| formula | system | theory | remark | shortest bond length Mo-Mo [Å] | longest bond length Mo-Mo [Å] | bond length Mo-B (to the adsorbate) [Å] |
|---|---|---|---|---|---|---|
| pristine Mo(110) | surface Mo atom (bonded to 10 Mo, and to B of the adsorbate; level with the adsorbate-free surface's top heavy atom) beside the adsorbed product of the step BCl3 → BCl2* + Cl*, surface coverage 0.89 nm⁻² | r2SCAN+rVV10 | the product may have lower forms | 2.62 | 3.23 | 2.20 |